{"formula": "the reaction CH3CH(CH3)NCHCO* → CH3CH(CH3)NCH* + CO* on Ni(111)", "xc": "rev-vdW-DF2", "C-C distance in the transition state (breaking bond) [Å]": 1.67, "magnitude of the transition state's imaginary frequency (rigid slab) [cm-1]": 364, "net Bader charge on the adsorbate in the transition state [e]": -0.64, "zero-point correction to the forward barrier [eV]": -0.05}
{"formula": "the reaction CH2C* → CH2* + C* on Sc/Si-terminated ScSi(010) (axes c < a < b)", "xc": "rev-vdW-DF2", "remark": "the program warned about an electronic state", "C-C distance in the transition state (breaking bond) [Å]": 2.64, "magnitude of the transition state's imaginary frequency (rigid slab) [cm-1]": 257, "net Bader charge on the adsorbate in the transition state [e]": -2.67, "zero-point correction to the forward barrier [eV]": -0.09}
{"formula": "CCCCC(ads) → CCCC(ads) + C(ads) on Mo(321)", "xc": "rev-vdW-DF2", "C-C distance in the transition state (breaking bond) [Å]": 2.09, "magnitude of the transition state's imaginary frequency (rigid slab) [cm-1]": 240, "net Bader charge on the adsorbate in the transition state [e]": -3.42, "zero-point correction to the forward barrier [eV]": -0.06}
{"formula": "CCHCHC(C)CCHO(a) → CCHCHC(C)C(a) + HCO(a) on the ruthenium (0001) surface", "xc": "rev-vdW-DF2", "C-C distance in the transition state (breaking bond) [Å]": 1.94, "magnitude of the transition state's imaginary frequency (rigid slab) [cm-1]": 347, "net Bader charge on the adsorbate in the transition state [e]": -1.76, "zero-point correction to the forward barrier [eV]": -0.08}
{"formula": "the reaction CCHCHCCCHCC* → CCHCHCCCHC* + C* on Ir(211)", "xc": "rev-vdW-DF2", "C-C distance in the transition state (breaking bond) [Å]": 2.04, "magnitude of the transition state's imaginary frequency (rigid slab) [cm-1]": 468, "net Bader charge on the adsorbate in the transition state [e]": -1.10, "zero-point correction to the forward barrier [eV]": -0.06}
{"formula": "the reaction acac* → CH3C(CH)O* + CH3CO* on Si-terminated CoSi2(111)", "case": "acac: acetylacetonate", "xc": "rev-vdW-DF2", "C-C distance in the transition state (breaking bond) [Å]": 2.01, "magnitude of the transition state's imaginary frequency (rigid slab) [cm-1]": 339, "net Bader charge on the adsorbate in the transition state [e]": -2.01, "zero-point correction to the forward barrier [eV]": -0.04}
{"formula": "the reaction CCCC* → 2 C2* on Al-terminated RuAl(100)", "xc": "rev-vdW-DF2", "C-C distance in the transition state (breaking bond) [Å]": 1.91, "magnitude of the transition state's imaginary frequency (rigid slab) [cm-1]": 403, "net Bader charge on the adsorbate in the transition state [e]": -3.70, "zero-point correction to the forward barrier [eV]": -0.04}
{"formula": "CCC* + C* formation from the star isomer of C4* on the Si-terminated (10-12) surface of TaSi2", "case": "star-C4: three bare carbon atoms around a fourth", "xc": "rev-vdW-DF2", "remark": "the surface itself rearranges", "C-C distance in the transition state (breaking bond) [Å]": 1.96, "magnitude of the transition state's imaginary frequency (rigid slab) [cm-1]": 414, "net Bader charge on the adsorbate in the transition state [e]": -4.77, "zero-point correction to the forward barrier [eV]": -0.07}
{"formula": "decomposition of *CHC to *CH and *C over CsCl-type RuSi(110) with mixed Ru/Si termination", "xc": "rev-vdW-DF2", "remark": "a much lower path may exist", "C-C distance in the transition state (breaking bond) [Å]": 1.97, "magnitude of the transition state's imaginary frequency (rigid slab) [cm-1]": 270, "net Bader charge on the adsorbate in the transition state [e]": -2.40, "zero-point correction to the forward barrier [eV]": -0.05}
{"formula": "the reaction CH2CHCH* → C2H2* + CH2* on Cu(111)", "xc": "rev-vdW-DF2", "C-C distance in the transition state (breaking bond) [Å]": 2.26, "magnitude of the transition state's imaginary frequency (rigid slab) [cm-1]": 246, "net Bader charge on the adsorbate in the transition state [e]": -0.84, "zero-point correction to the forward barrier [eV]": -0.10}
{"formula": "CCHCHCHCCHCHC(a) → CHCHCHC(a) + CCHCHC(a) on the rhodium (111) surface", "xc": "rev-vdW-DF2", "C-C distance in the transition state (breaking bond) [Å]": 1.98, "magnitude of the transition state's imaginary frequency (rigid slab) [cm-1]": 259, "net Bader charge on the adsorbate in the transition state [e]": -0.94, "zero-point correction to the forward barrier [eV]": -0.09}
{"formula": "reaction chain-C6* → CCCC* + C2* on Al-terminated γ-TiAl(110)", "case": "chain-C6: a chain of bare carbon atoms", "xc": "rev-vdW-DF2", "C-C distance in the transition state (breaking bond) [Å]": 2.05, "magnitude of the transition state's imaginary frequency (rigid slab) [cm-1]": 308, "net Bader charge on the adsorbate in the transition state [e]": -6.16, "zero-point correction to the forward barrier [eV]": -0.05}
{"formula": "CHCHC* fragmentation step giving CHC* + CH* on a CoSi(100) slab with an Co/Si mixed termination", "xc": "rev-vdW-DF2", "C-C distance in the transition state (breaking bond) [Å]": 1.90, "magnitude of the transition state's imaginary frequency (rigid slab) [cm-1]": 434, "net Bader charge on the adsorbate in the transition state [e]": -1.83, "zero-point correction to the forward barrier [eV]": -0.08}
{"formula": "CH2CN* fragmentation step giving CH2* + CN* on a CoAl(110) slab with an Al/Co mixed termination", "xc": "rev-vdW-DF2", "C-C distance in the transition state (breaking bond) [Å]": 1.83, "magnitude of the transition state's imaginary frequency (rigid slab) [cm-1]": 468, "net Bader charge on the adsorbate in the transition state [e]": -1.44, "zero-point correction to the forward barrier [eV]": -0.08}
{"formula": "C2H4_ad → 2 CH2_ad on Al/Sc-terminated Al3Sc(111)", "xc": "rev-vdW-DF2", "C-C distance in the transition state (breaking bond) [Å]": 2.28, "magnitude of the transition state's imaginary frequency (rigid slab) [cm-1]": 332, "net Bader charge on the adsorbate in the transition state [e]": -1.99, "zero-point correction to the forward barrier [eV]": -0.13}
{"formula": "the reaction (Cp)* → CHCHCHCHCH* on N/Ti-terminated TiN(100)", "xc": "rev-vdW-DF2", "C-C distance in the transition state (breaking bond) [Å]": 2.18, "magnitude of the transition state's imaginary frequency (rigid slab) [cm-1]": 340, "net Bader charge on the adsorbate in the transition state [e]": -1.19, "zero-point correction to the forward barrier [eV]": -0.11}
{"formula": "dissociation step CCHCHC(ad) → CHCHC(ad) + C(ad) on a C54-TiSi2(131) slab terminated by Si and Ti atoms (lattice constants a < b < c)", "xc": "rev-vdW-DF2", "remark": "the saddle has no imaginary mode on a rigid slab; the barrier may be too low, as DFT didn't follow the whole path", "C-C distance in the transition state (breaking bond) [Å]": 2.43, "net Bader charge on the adsorbate in the transition state [e]": -4.17, "zero-point correction to the forward barrier [eV]": -0.08}
{"formula": "CH2CCCHCHCHCC* fragmentation step giving CH2CCCHCHCH* + C2* on an IrAl(110) slab with an Al/Ir mixed termination", "xc": "rev-vdW-DF2", "C-C distance in the transition state (breaking bond) [Å]": 2.01, "magnitude of the transition state's imaginary frequency (rigid slab) [cm-1]": 352, "net Bader charge on the adsorbate in the transition state [e]": -2.24, "zero-point correction to the forward barrier [eV]": -0.05}
{"formula": "reaction CCHCHCHC* → CHCHCHC* + C* on Ni/Si-terminated NiSi(010) (axes b < a < c)", "xc": "rev-vdW-DF2", "C-C distance in the transition state (breaking bond) [Å]": 2.21, "magnitude of the transition state's imaginary frequency (rigid slab) [cm-1]": 258, "net Bader charge on the adsorbate in the transition state [e]": -3.60, "zero-point correction to the forward barrier [eV]": -0.09}
{"formula": "CH3CH(a) → CH3(a) + CH(a) at the Al-terminated Al3Ta(110) surface", "xc": "rev-vdW-DF2", "C-C distance in the transition state (breaking bond) [Å]": 2.17, "magnitude of the transition state's imaginary frequency (rigid slab) [cm-1]": 461, "net Bader charge on the adsorbate in the transition state [e]": -1.74, "zero-point correction to the forward barrier [eV]": -0.08}
{"formula": "C2H6* decomposition to 2 CH3* over Si-terminated PtSi(011) in the b < a < c axis convention", "xc": "rev-vdW-DF2", "C-C distance in the transition state (breaking bond) [Å]": 2.19, "magnitude of the transition state's imaginary frequency (rigid slab) [cm-1]": 740, "net Bader charge on the adsorbate in the transition state [e]": -0.19, "zero-point correction to the forward barrier [eV]": -0.12}
{"formula": "reaction ring-C6* → chain-C6* on Ni-terminated δ-Ni2Si(100) (axes b < a < c)", "case": "chain-C6: a chain of bare carbon atoms, ring-C6: a ring of bare carbon atoms", "xc": "rev-vdW-DF2", "C-C distance in the transition state (breaking bond) [Å]": 2.04, "magnitude of the transition state's imaginary frequency (rigid slab) [cm-1]": 390, "net Bader charge on the adsorbate in the transition state [e]": -2.19, "zero-point correction to the forward barrier [eV]": -0.03}
{"formula": "CHCHCHCCH* fragmentation step giving CHCHCH* + CHC* on a HfN(100) slab with an Hf/N mixed termination", "xc": "rev-vdW-DF2", "remark": "the program warned about an electronic state", "C-C distance in the transition state (breaking bond) [Å]": 2.18, "magnitude of the transition state's imaginary frequency (rigid slab) [cm-1]": 186, "net Bader charge on the adsorbate in the transition state [e]": -2.25, "zero-point correction to the forward barrier [eV]": -0.06}
{"formula": "CCCHCH(O)O(a) → CHCC(a) + HCOO(a) on the tungsten (110) surface", "xc": "rev-vdW-DF2", "C-C distance in the transition state (breaking bond) [Å]": 2.25, "magnitude of the transition state's imaginary frequency (rigid slab) [cm-1]": 427, "net Bader charge on the adsorbate in the transition state [e]": -2.39, "zero-point correction to the forward barrier [eV]": -0.09}